Relaxed structures from a DFT study of these cases:
- bis(2,4-dimethylpentadienyl)ruthenium adsorbed on a full inhibitor layer of (dimethylamino)trimethylsilane (bound by SiMe3(NMe2) → SiC5H14N* + ½ H2; 1.9 per nm²) on bare Ru(0001)
- the reaction Ru(dmpd)2 → C14H21Ru* + H* (by C-H scission; Ru(dmpd)2 = bis(2,4-dimethylpentadienyl)ruthenium) at a full inhibitor layer of (dimethylamino)trimethylsilane (bound by SiMe3(NMe2) → SiC5H14N* + ½ H2; 1.9 per nm²) on bare Ru(0001)
- the reaction [C5H14NSi]* + Ru(dmpd)2 → dmpd* + [C5H14NSi]Ru(dmpd)* (Ru(dmpd)2 = bis(2,4-dimethylpentadienyl)ruthenium) at a full inhibitor layer of (dimethylamino)trimethylsilane (bound by SiMe3(NMe2) → SiC5H14N* + ½ H2; 1.9 per nm²) on bare Ru(0001)
- bis(2,4-dimethylpentadienyl)ruthenium adsorbed on a full inhibitor layer of (dimethylamino)trimethylsilane (bound by SiMe3(NMe2) → SiC5H14N* + ½ H2; 1.9 per nm²), less one molecule per cell, on bare Ru(0001)
- the reaction Ru(dmpd)2 → C14H21Ru* + H* (by C-H scission; Ru(dmpd)2 = bis(2,4-dimethylpentadienyl)ruthenium) at a full inhibitor layer of (dimethylamino)trimethylsilane (bound by SiMe3(NMe2) → SiC5H14N* + ½ H2; 1.9 per nm²), less one molecule per cell, on bare Ru(0001)

They can include metastable forms and reference structures, such as a clean host or a free molecule. Learned potentials proposed many of the starting structures, and made any amorphous part.

A slab (C29H64N3Ru101Si3), relaxed in r2SCAN+rVV10 with the first 50 atoms held:
200
Lattice="13.485 0 0 -6.7425 11.6784 0 0 0 30" pbc="T T F"
Ru 0 1.557 6
Ru 2.697 1.557 6
Ru 5.394 1.557 6
Ru 8.091 1.557 6
Ru 10.788 1.557 6
Ru -1.349 3.893 6
Ru 1.348 3.893 6
Ru 4.045 3.893 6
Ru 6.742 3.893 6
Ru 9.439 3.893 6
Ru -2.697 6.229 6
Ru 0 6.229 6
Ru 2.697 6.229 6
Ru 5.394 6.229 6
Ru 8.091 6.229 6
Ru -4.046 8.564 6
Ru -1.349 8.564 6
Ru 1.348 8.564 6
Ru 4.045 8.564 6
Ru 6.742 8.564 6
Ru -5.394 10.9 6
Ru -2.697 10.9 6
Ru 0 10.9 6
Ru 2.697 10.9 6
Ru 5.394 10.9 6
Ru 1.348 0.779 8.126
Ru 4.045 0.779 8.126
Ru 6.742 0.779 8.126
Ru 9.439 0.779 8.126
Ru 12.136 0.779 8.126
Ru 0 3.114 8.126
Ru 2.697 3.114 8.126
Ru 5.394 3.114 8.126
Ru 8.091 3.114 8.126
Ru 10.788 3.114 8.126
Ru -1.349 5.45 8.126
Ru 1.348 5.45 8.126
Ru 4.045 5.45 8.126
Ru 6.742 5.45 8.126
Ru 9.439 5.45 8.126
Ru -2.697 7.786 8.126
Ru 0 7.786 8.126
Ru 2.697 7.786 8.126
Ru 5.394 7.786 8.126
Ru 8.091 7.786 8.126
Ru -4.046 10.121 8.126
Ru -1.349 10.121 8.126
Ru 1.348 10.121 8.126
Ru 4.045 10.121 8.126
Ru 6.742 10.121 8.126
Ru 0.008 1.568 10.249
Ru 2.695 1.567 10.241
Ru 5.398 1.569 10.247
Ru 8.094 1.558 10.249
Ru 10.782 1.56 10.249
Ru 9.439 3.888 10.248
Ru -2.686 6.22 10.245
Ru 8.08 6.23 10.248
Ru -1.338 8.56 10.241
Ru 4.043 8.567 10.249
Ru 6.734 8.558 10.24
Ru 5.383 10.894 10.243
Ru -1.338 3.887 10.256
Ru 1.347 3.884 10.263
Ru 4.046 3.891 10.252
Ru 6.742 3.902 10.256
Ru -0.001 6.228 10.252
Ru 2.697 6.225 10.256
Ru 5.402 6.231 10.258
Ru -4.056 8.572 10.252
Ru 1.342 8.568 10.263
Ru -5.381 10.907 10.252
Ru -2.696 10.884 10.254
Ru 0.006 10.887 10.254
Ru 2.687 10.895 10.256
Ru 12.126 0.746 12.291
Ru 1.306 0.753 12.336
Ru 4.039 0.772 12.3
Ru 6.723 0.799 12.3
Ru 9.445 0.805 12.293
Ru 2.718 3.12 12.298
Ru 5.364 3.13 12.289
Ru 8.111 3.094 12.294
Ru 10.76 3.106 12.292
Ru 4.028 5.44 12.294
Ru -1.313 5.463 12.288
Ru 1.356 5.469 12.296
Ru 9.472 5.453 12.295
Ru -2.698 7.793 12.304
Ru -0.003 7.76 12.297
Ru 2.712 7.765 12.292
Ru 5.372 7.805 12.29
Ru 8.14 7.761 12.335
Ru -4.043 10.122 12.301
Ru 4.046 10.087 12.286
Ru 6.755 10.115 12.302
Ru -1.346 10.17 12.342
Ru 0.005 3.142 12.414
Ru 6.716 5.448 12.398
Ru 1.379 10.091 12.414
C 0.03 0.204 14.011
C 9.245 6.927 14.02
C -1.152 11.521 14.043
H 12.372 0.427 14.13
H 9.602 5.821 14.146
H 6.354 0.718 14.158
H 6.837 10.855 14.439
H 4.671 0.294 14.476
H -3.379 7.49 14.45
N 6.72 5.531 14.706
N -0.007 3.077 14.753
H 6.362 3.457 14.839
H -1.687 4.346 14.839
H 5.014 6.797 14.821
N 1.352 10.087 14.766
H 3.287 10.914 14.841
H 8.731 0.437 14.882
H 11.401 2.62 14.857
H 8.076 3.901 14.892
H 4.669 5.063 14.86
H 3 1.896 14.993
H 1.891 4.004 14.965
H 0.512 5.108 15.005
H -1.147 8.049 14.998
H 1.21 7.973 14.968
H 2.856 8.618 14.956
H 6.272 8.728 15.004
C -1.377 3.37 15.229
C 7.076 4.191 15.23
C 5.363 5.839 15.21
C 2.29 11.126 15.243
Si 0.561 1.435 15.3
C 0.869 4.123 15.328
Si 7.879 6.816 15.28
C 1.834 8.798 15.313
Si -0.355 10.411 15.308
C 2.363 1.472 15.774
C 6.985 8.383 15.756
C -1.23 8.827 15.76
H 2.687 0.437 15.937
H -2.295 9.061 15.874
H 7.74 9.169 15.879
H -1.42 3.397 16.326
H 7.033 4.169 16.327
H 5.348 5.86 16.306
H 2.346 11.14 16.341
H 0.859 4.083 16.428
H 1.847 8.818 16.414
H 12.038 0.824 16.661
H 2.514 2.033 16.701
H 6.47 8.253 16.714
H -0.864 8.439 16.716
H 6.879 0.716 16.779
H 3 5.214 16.797
H 9.255 5.319 16.774
C -0.386 0.988 16.866
H 4.214 3.838 16.904
C 8.647 6.219 16.893
C -0.277 11.393 16.916
H 0.02 0.048 17.251
H 9.302 7.011 17.27
H -1.301 11.51 17.286
H -0.306 1.731 17.663
C 2.756 5.722 17.718
H 7.892 6.027 17.661
H 1.788 6.215 17.69
H 0.296 10.89 17.701
C 4.539 3.547 17.892
H 4.784 2.49 17.966
H 3.78 8.527 18.278
C 3.757 6.404 18.477
H 1.624 2.256 18.681
C 5.325 4.413 18.702
H 7.412 3.94 18.85
C 4.98 5.793 18.869
C 3.468 7.78 19.015
H 3.46 0.942 19.123
H 2.397 7.913 19.174
Ru 3.285 4.478 19.431
C 1.762 2.927 19.522
C 6.508 3.883 19.467
H 5.613 6.372 19.538
H 6.36 2.832 19.717
H 0.835 3.328 19.901
H 3.993 7.988 19.949
C 3.556 1.257 20.162
H 4.615 1.311 20.417
C 2.835 2.558 20.395
H 6.693 4.442 20.386
H 3.101 0.477 20.781
H 0.951 4.881 20.866
C 1.91 5.379 20.879
H 1.833 6.462 20.937
C 3.364 3.432 21.383
C 3.026 4.81 21.556
H 4.257 3.085 21.897
H 3.931 6.687 22.061
H 4.953 5.285 22.429
C 3.926 5.655 22.416
H 3.556 5.669 23.446
